DFT results

Li₂NiMnO₄ (P2/m) | a learned potential, at 300 K with vibrations, on a structure that the potential relaxed and DFT didn't | vibrationally corrected equilibrium volume at 300 K (machine learning interatomic potential) 8.64 Å³ per atom
CaIr2SiP (I4mm) | a learned potential, at 300 K with vibrations, on a structure that the potential relaxed and DFT didn't | vibrationally corrected equilibrium volume at 300 K (machine learning interatomic potential) 16.08 Å³ per atom